Calculated properties

Q: What does HSE12+SOC give for a film, in (100) orientation, of AgAlO2 (silver aluminum oxide) (about 11 Å thick, with Na for the outermost Ag)?
A: The ionization energy is 6.2 eV.

Q: What does SCAN+rVV10 give for P substituting for S (3-fold site) in Ag2Cr2SiS6 (C2/m) (1 in 18) (remark: not the ground state; doubtful: it includes the strain energy of another functional's geometry)?
A: The substitution energy is 1.9 eV.

Task: estimate the TM result for the (11-20) facet of NaKPH (No. 156) (12.4 Å film).
Answer: calculated smallest direct gap 0.942 eV

Task: estimate the r²SCAN+rVV10 result for the (100) facet of Ni2LaSi2 (No. 129) (8.1 Å film).
Answer: density of states within about 0.2 eV of the Fermi level 0.400 states/eV per atom

Q: What does DFT-r2SCAN give for the (010) facet of CdAg2SiSeTe3 (No. 8) (13.1 Å film)?
A: The electron affinity is 4.4 eV.

Task: estimate the B1WC result for Zn4As5P3 (P1).
Answer: calculated band gap 2.1 eV

Task: estimate the DFT-PBEsol result for a Mn-on-Cu substitution in CuSrO2 (No. 63) (1 in 8).
Answer: substitution energy -1.6 eV

Task: estimate the EAM (force field) result for the (001) facet of Al (aluminum) (No. 213) (5.2 Å film).
Answer: surface energy 0.9 J/m2
Experiment gives Al (Fm-3m) a mean surface energy of 0.98 J/m² (solid-vapor surface).